Simulation summary

HSE06 predicts that a Zn atom (bonded to 4 O at 1.97 to 2.18 Å; 4.5 Å from the defect's centre; 0.9 Å into the amorphous InGaZnO4 from the interface) at an O vacancy with 2 N in place of 2 O beside it (charge +6; 4.0 Å into the amorphous InGaZnO4 from the interface) in a stack of amorphous SiO2 on amorphous InGaZnO4 (model 2) (remark: one small model of the interface; includes a wider rearrangement of the stack; an unsure alignment; atoms move off their sites; the defect has rebonded away from its first site) has an intrinsic-atomic-orbital (IAO) charge of Zn (ground state) of 1.55 e.
HSE06 predicts that Co on Ti's site in rutile TiO2 in P42/mnm (net spin 3 μB at charge +2 and 2 μB at charge +1) (remark: the same atoms are lower as another defect; one charge is never the lowest (negative U); depends on the cell's size; from an extrapolated curve; such values missed their lab check) has a relaxation energy (charge +2, from the geometry of charge +1) of 1.01 eV and a Huang Rhys factor (charge +2, from the geometry of charge +1) of 38.
B3LYP-D4/C-PCM predicts that the second transition state in the aqueous oxidation of the Ge-H bond of Ge(SiH3)(OH)2-H (a cluster model of SiGe) by H2O2 (3 further explicit waters, etchant at 1 mol/L, multistep oxidation; at this point: H-O forms, Ge-H breaks and O-O breaks) has a Ge-H distance (bond to the leaving group) of 1.614 Å and a magnitude of the imaginary frequency of 699 cm-1.
ωB97M-V//ωB97X-D3(BJ) gives the capture of a free electron by vapor-phase Cr(CO)5(NH3) with dissociation to Cr(CO)4(NH3)⁻ + CO (remark: not checked against measurements) a thermochemical threshold energy at 0 K of 0.47 eV.